DFT results

formula  symmetry  case  measured  functional  remark  calculated bandgap energy [eV]
YTiGe  I4/mmm  -  -  DFT-LDA  -  0.00
LiBiHgAl2Te3  Pmm2  -  -  r²SCANh  -  0.28
Tm3O4F  C2/m  -  -  r²SCAN  4f levels left out  3.34
BaTb2PdO5  Pnma  -  -  HSE  4f levels left out  3.44
copper hydride (CuH)  F-43m  -  -  HSE06+D3  -  1.45
CaAl2Si2As2  R-3m  -  -  HSE  -  0.74
LaBO3  Pnma  -  -  HSE  -  6.67
potassium beta-alumina (KAl11O17)  -  -  -  HSE  -  6.73
AgAuIn2S4  I-4  -  -  TASK  -  0.97
V7S13  R3  -  -  HSE  -  0.54
Y3InTe6  R3  -  -  HSE  -  1.04
Fe2Co7Al2B8  I-4m2  -  -  r²SCAN  -  0.00
titanium monoselenide (TiSe)  P63mc  -  -  HSE  -  1.03
Ti2Nb2O9  Pmmn  -  -  r²SCAN  -  3.19
CuPdBrCl3  Pbam  -  -  r²SCAN+rVV10  -  0.85
rock-salt lead telluride  -  start: r²SCAN  band gap = 0.31 eV (direct)  GW (G0W0 from r²SCAN)  -  1.28
Mg3BeS4  Pmn21  -  -  DD-r²SCANH  -  5.83
NaReO4  I41/a  -  -  HSEsol  -  5.30
BeGaAsTe  Pmn21  -  -  DD-RSH-CAM with spin-orbit coupling  -  2.16
NaTl2Cl3  Cmmm  -  -  r²SCAN  -  2.98
TaW2  I4/mmm  -  -  r²SCAN  -  0.00
NaCr(SeO3)2  P3  -  -  r²SCAN+U  -  3.12
Tl2Sn2TeS4  C2/c  -  -  DD-r²SCANH with spin-orbit coupling  -  2.07
Sr4PtBi2  I-42d  -  -  r²SCAN  -  0.78
YSi8O  R-3m  -  -  HSE  -  1.19
NaMgBr2Cl  Pnma  -  -  DD-RSH-CAM with spin-orbit coupling  -  6.83
ScMgCuAu  F-43m  -  -  GGA-PBEsol  -  0.00
WB2P4  P63/mmc  -  -  HSE  -  0.26
NaCaGa3P4  P2221  -  -  r²SCAN  -  0.81
ScAlTeO6  P42nm  -  -  HSE  -  4.28
Ba3IrBi  Cmcm  -  -  r²SCAN+rVV10  without spin-orbit coupling  0.28
Pb2SnGeTe4  R3m  -  -  HSE  -  0.88